Compound, System, Theory, Remark, net growth per cycle (GPC) of Ru at 100 °C [atoms/nm²]
"thermal ALD of Ru on Ru(0001) from Ru(cymene)(tmm), then HCOOH", "doses: 10 Pa for 2 s then 100 Pa for 10 s, with 5 s purges, cymene: p-cymene, tmm: trimethylenemethane", a mean-field microkinetic model on optB88-vdW//rev-vdW-DF2 (worse than guessing on published processes), "this model missed its lab check; the model has no sink for the precursor's carbon, so any that stays limits growth; no growth of Ru, with solid C favoured; that may be false, as this functional puts deposition too far uphill; not yet steady", 0.0067